Simulation summary

gaseous OH, name: hydroxyl radical / ωB97M-V//ωB97X-D3(BJ) / oxygen 2p content of the orbital containing the added electron in the relaxed negative ion 97 % / RMS radius of the excess-electron orbital in the relaxed anion 1.0 Å
gaseous AsO2I, name: iododioxoarsenic / ωB97M-V//ωB97X-D3(BJ) / oxygen 2p content of the orbital containing the added electron in the relaxed negative ion 39 % / iodine 5p content of the orbital containing the added electron in the relaxed negative ion 25 % / arsenic 4s content of the orbital containing the added electron in the relaxed negative ion 17 % / arsenic 4p content of the orbital containing the added electron in the relaxed negative ion 14 % / weight of the relaxed anion's excess-electron orbital outside the span of the occupied free-atom shells 5 % / RMS radius of the excess-electron orbital in the relaxed anion 2.1 Å
gaseous CoOF2, name: difluorooxocobalt / ωB97M-V//ωB97X-D3(BJ) / oxygen 2p content of the orbital containing the added electron in the relaxed negative ion 91 % / cobalt 3d content of the orbital containing the added electron in the relaxed negative ion 6 % / RMS radius of the excess-electron orbital in the relaxed anion 1.1 Å
gaseous P(NCO)3, name: tris(isocyanato)phosphine / ωB97M-V//ωB97X-D3(BJ) / oxygen 2p content of the orbital containing the added electron in the relaxed negative ion 34 % / carbon 2p content of the orbital containing the added electron in the relaxed negative ion 26 % / nitrogen 2p content of the orbital containing the added electron in the relaxed negative ion 21 % / carbon 2s content of the orbital containing the added electron in the relaxed negative ion 10 % / weight of the relaxed anion's excess-electron orbital outside the span of the occupied free-atom shells 8 % / RMS radius of the excess-electron orbital in the relaxed anion 1.9 Å